DFT results

crystal & space group & system & method & remark & surface energy γ [J/m²] \\
\hline
C$_{16}$H$_{17}$O$_2$N(001) slab & P2$_1$, #4 & - & r²SCAN+D4 & - & 0.18 \\
Co$_2$Al$_2$Ge(0001) slab & P$\bar{3}$m1, #164 & NM calculation & r2SCAN meta-GGA & - & 2.00 \\
RuSi15C16 & P3m1 & (11-20) surface & r2SCAN meta-GGA & - & 2.67 \\
Rb$_2$CdO$_2$(110) slab & I4/mmm, #139 & - & r2SCAN meta-GGA & - & 0.19 \\
RbNi$_2$P$_4$(211) slab & I4/mmm, #139 & NM calculation & DFT (PBEsol) & - & 0.65 \\
La3Pt3Bi4 & I-43d & (110) surface & r²SCAN+rVV10 & - & 0.97 \\
V$_2$Ru(101) slab & I4/mmm, #139 & - & r2SCAN meta-GGA & - & 3.18 \\
Mg$_8$Zn$_8$Sn$_7$Ge$_9$AsN$_{31}$(100) slab & P1, #1 & - & r2SCAN meta-GGA & may be polar & 1.60 \\